Calculated properties

compound & system & method & remark & result \\
\hline
amorphous In-Zn mixed oxide with a molar In-to-Zn ratio of 1:2 & nearest metal to an H on metal at interstitial H (charge -1) & LAK ΔSCF on r2SCAN geometries & not checked against measurements; a learned potential made the glass; some sites may ionize in a larger cell; some sites aren't minima in HSE06; some sites include a lasting rearrangement of the glass; most sites probably have a lower form & dispersion (1 s.d.) of zinc 2p core-level shifts among the 24 such sites occupied by zinc 0.23 eV \\
amorphous In-Ga-Zn oxide (In:Ga:Zn = 2:1:1) & metal atom (of those within 4 Å) whose 1s level changes most at interstitial H (charge +1) & r2SCAN ΔSCF & not checked against measurements; a learned potential made the glass; some sites aren't minima in HSE06; some sites include a lasting rearrangement of the glass & dispersion (1 s.d.) of zinc 2p core-level shifts among the 7 such sites occupied by zinc 0.23 eV \\
a-InGaZnO (In:Ga:Zn = 4:1:1) & metal atom (of those within 4 Å) whose 1s level changes most at an O vacancy (charge +2) & LAK ΔSCF on r2SCAN geometries & not checked against measurements; a learned potential made the glass; some sites include a lasting rearrangement of the glass & dispersion (1 s.d.) of zinc 2p core-level shifts among the 7 such sites occupied by zinc 0.21 eV \\
low-density amorphous InGaZnO$_4$ (4.75 g/cm³) & metal with a share of the trapped electrons at interstitial H (charge -1; with two electrons trapped on metals) & LAK ΔSCF on r2SCAN geometries & not checked against measurements; a learned potential made the glass; some sites may ionize in a larger cell; some sites aren't minima in HSE06; some sites include a lasting rearrangement of the glass; most sites are probably less stable than at charge +1 & dispersion (1 s.d.) of zinc 2p core-level shifts among the 8 such sites occupied by zinc 0.22 eV \\